Formula; System; Theory; Remark; NQCC C_Q for Ga-71 [MHz]; Asymmetry ηQ of the quadrupole coupling tensor
amorphous InGaO_x (In/Ga = 1/5); "Ga atom (bonded to 4 O; 3.19 Å from the defect) at an O vacancy holding one H (charge -1; as H on metal; the missing O was bonded to 4 Ga; nearest metals Ga at 1.4 Å, Ga at 1.8 Å, Ga at 2.3 Å, Ga at 2.5 Å and Ga at 3.3 Å)"; DFT-r2SCAN; "such values missed their lab check; a learned potential made the glass; it may ionize in a larger cell; metals trap two of the electrons, and in HSE06 such forms are almost never as stable as charge +1"; 20.7; 0.19